Calculated properties

[HSE06] tetragonal BaMgCdAs2 (space group P4/nmm), carriers: both: me* (HSE06, lightest direction) = 0.23 m_0, me* (HSE06, heaviest direction) = 2.23 m_0, assured conduction-band density of states effective mass at the HSE06 level = 0.46 m_0, electron complexity factor (HSE06) = 1.7, assured electron complexity factor (HSE06) = 1.7, HSE06 minimum direct CB1–CB2 splitting near the CBM = 0.06 eV
[HSE06] monoclinic HfZrSe2S4 (space group Pm), carriers: electrons: me* (HSE06, lightest direction) = 0.32 m_0, me* (HSE06, heaviest direction) = 16.34 m_0, assured conduction-band density of states effective mass at the HSE06 level = 1.48 m_0, electron complexity factor (HSE06) = 3.2, assured electron complexity factor (HSE06) = 3.2, HSE06 minimum direct CB1–CB2 splitting near the CBM = 0.02 eV
[HSE06] chalcopyrite AgAlSe2 (space group I-42d), carriers: both: me* (HSE06, lightest direction) = 0.17 m_0, me* (HSE06, heaviest direction) = 0.18 m_0, n-type DOS effective mass md* at the HSE06 level = 0.17 m_0, assured conduction-band density of states effective mass at the HSE06 level = 0.17 m_0, electron complexity factor (HSE06) = 1, assured electron complexity factor (HSE06) = 1
[HSE06] rhombohedral LiSr6Al6TaO18 (space group R-3), carriers: electrons: me* (HSE06, lightest direction) = 0.46 m_0, me* (HSE06, heaviest direction) = 0.53 m_0, n-type DOS effective mass md* at the HSE06 level = 0.46 m_0, assured conduction-band density of states effective mass at the HSE06 level = 0.46 m_0, electron complexity factor (HSE06) = 0.9, assured electron complexity factor (HSE06) = 0.9
[HSE06] tetragonal Mg2SnO4 (space group P4122), carriers: electrons: me* (HSE06, lightest direction) = 0.35 m_0, me* (HSE06, heaviest direction) = 0.36 m_0, n-type DOS effective mass md* at the HSE06 level = 0.35 m_0, assured conduction-band density of states effective mass at the HSE06 level = 0.35 m_0, electron complexity factor (HSE06) = 1, assured electron complexity factor (HSE06) = 1
[HSE06] ZrSe2S (space group P21/m), carriers: electrons: me* (HSE06, lightest direction) = 0.10 m_0, me* (HSE06, heaviest direction) = 3.64 m_0, assured conduction-band density of states effective mass at the HSE06 level = 0.93 m_0, electron complexity factor (HSE06) = 5.6, assured electron complexity factor (HSE06) = 5.6, HSE06 minimum direct CB1–CB2 splitting near the CBM = 0.15 eV
[HSE06] ZnIn2Te4 (space group I-4), carriers: both: me* (HSE06, lightest direction) = 0.14 m_0, me* (HSE06, heaviest direction) = 0.19 m_0, n-type DOS effective mass md* at the HSE06 level = 0.15 m_0, assured conduction-band density of states effective mass at the HSE06 level = 0.14 m_0, electron complexity factor (HSE06) = 0.9, assured electron complexity factor (HSE06) = 0.9
[HSE06] tetragonal Ba2MgCd3As4 (space group P-4m2), carriers: both: me* (HSE06, lightest direction) = 0.23 m_0, me* (HSE06, heaviest direction) = 1.69 m_0, assured conduction-band density of states effective mass at the HSE06 level = 0.39 m_0, electron complexity factor (HSE06) = 1.4, assured electron complexity factor (HSE06) = 1.4, HSE06 minimum direct CB1–CB2 splitting near the CBM = 0.05 eV
[HSE06] trigonal CuPS (space group P31), carriers: electrons: me* (HSE06, lightest direction) = 0.36 m_0, me* (HSE06, heaviest direction) = 0.73 m_0, assured conduction-band density of states effective mass at the HSE06 level = 1.30 m_0, electron complexity factor (HSE06) = 3.6, assured electron complexity factor (HSE06) = 3.6, HSE06 minimum direct CB1–CB2 splitting near the CBM = 0.01 eV
[HSE06] hexagonal ScSbSe3 (space group P63/m), carriers: electrons: me* (HSE06, lightest direction) = 0.31 m_0, me* (HSE06, heaviest direction) = 8.79 m_0, assured conduction-band density of states effective mass at the HSE06 level = 1.98 m_0, electron complexity factor (HSE06) = 5.1, assured electron complexity factor (HSE06) = 3, HSE06 minimum direct CB1–CB2 splitting near the CBM = 0.01 eV
[HSE06] hexagonal Ag2Nb3S5F (space group P63cm), carriers: both: me* (HSE06, lightest direction) = 0.25 m_0, me* (HSE06, heaviest direction) = 0.61 m_0, assured conduction-band density of states effective mass at the HSE06 level = 0.91 m_0, electron complexity factor (HSE06) = 3.2, assured electron complexity factor (HSE06) = 3.2, HSE06 minimum direct CB1–CB2 splitting near the CBM = 0.25 eV
[HSE06] tetragonal In2ICl (space group I-4m2), carriers: electrons: me* (HSE06, lightest direction) = 0.25 m_0, me* (HSE06, heaviest direction) = 0.38 m_0, assured conduction-band density of states effective mass at the HSE06 level = 0.67 m_0, electron complexity factor (HSE06) = 3.6, assured electron complexity factor (HSE06) = 3.6, HSE06 minimum direct CB1–CB2 splitting near the CBM = 0.95 eV
[HSE06] monoclinic TlSbSe2 (space group C2/c), carriers: both: me* (HSE06, lightest direction) = 0.21 m_0, me* (HSE06, heaviest direction) = 1.62 m_0, assured conduction-band density of states effective mass at the HSE06 level = 0.83 m_0, electron complexity factor (HSE06) = 5.6, assured electron complexity factor (HSE06) = 4.4, HSE06 minimum direct CB1–CB2 splitting near the CBM = 0.38 eV
[HSE06] tetragonal NaBiSe2 (space group P41212), carriers: electrons: me* (HSE06, lightest direction) = 0.18 m_0, me* (HSE06, heaviest direction) = 13.08 m_0, n-type DOS effective mass md* at the HSE06 level = 0.94 m_0, assured conduction-band density of states effective mass at the HSE06 level = 0.94 m_0, electron complexity factor (HSE06) = 6.5, assured electron complexity factor (HSE06) = 6.5
[HSE06] Ca2PbS3 (space group Cmcm), carriers: both: me* (HSE06, lightest direction) = 0.12 m_0, n-type DOS effective mass md* at the HSE06 level = 1.00 m_0, assured conduction-band density of states effective mass at the HSE06 level = 1.00 m_0, electron complexity factor (HSE06) = 12.0, assured electron complexity factor (HSE06) = 12.0, HSE06 minimum direct CB1–CB2 splitting near the CBM = 0.00 eV
[HSE06] rhombohedral BiScO3 (space group R-3), carriers: electrons: me* (HSE06, lightest direction) = 0.43 m_0, me* (HSE06, heaviest direction) = 2.78 m_0, assured conduction-band density of states effective mass at the HSE06 level = 1.53 m_0, electron complexity factor (HSE06) = 2, assured electron complexity factor (HSE06) = 2, HSE06 minimum direct CB1–CB2 splitting near the CBM = 1.41 eV